Calculations on Mg2Hg3S4Se (space group Imm2) with SevenNet-l3i5 (machine-learned potential) yield a highest zone-centre vibration of the computed cell of 251.4 cm⁻¹.
Calculations on a (110) film of BaPdGa (about 10 Å thick (on the ordered crystal's own axes), with La for the outermost Ba) with HISS yield a theoretical band gap of 0.0 eV.
Calculations on the neutral point defect V_O (next to 1 Al) in AlMoSr4O8 (space group Cmmm) (28-site supercell) with HSE06 yield a density of states within about 0.4 eV of the Fermi level of 0.002 states/eV per atom and a net spin moment of the cell of 4 μB.
With r2SCAN, we obtain for a (001) slab of Cr (space group Pm-3n) (12.9 Å slab) a mean distance to the nearest neighbour of 2.303 Å and a distance between the film's outermost nuclei of 11.14 Å.
Calculations on a (110) slab of RuV2Ti (space group F-43m) (10.6 Å slab) with HSE06 yield a density of states within about 0.2 eV of the Fermi level of 0.839 states/eV per atom.
With LDA, we obtain for a (110) slab of YMg4Ca5 (space group P4/mmm) (10.9 Å slab) a work function of 2.0 eV.
Calculations on Sc substituting for Ta (next to 3 S and 3 Se) in Ta2Mo2S5Se3 (space group P3m1) (1 in 6) with LDA yield a density of states within about 0.4 eV of the Fermi level of 0.336 states/eV per atom.
With HSE06, we obtain for the point defect Al_B in BaB2GeO6 (space group R-3) (25% Al doping) a theoretical widest gap near the Fermi level of 5.145 eV and a theoretical gap between filled and empty levels of 5.145 eV.